With PBE+D3(BJ), we obtain for monoclinic NbMo3Te8 [#6] a Mo–neighbour distance averaged over the 8 closest atoms of 2.792 Å.
Calculations on monoclinic ZrMo2WTe8 [#6] with rVV10 yield a Mo–neighbour distance averaged over the 8 closest atoms of 2.873 Å and a W–neighbour distance averaged over the 8 closest atoms of 2.853 Å.
Calculations on monoclinic ZrMo3Te8 [#6] with rVV10 yield a Mo–neighbour distance averaged over the 8 closest atoms of 2.867 Å.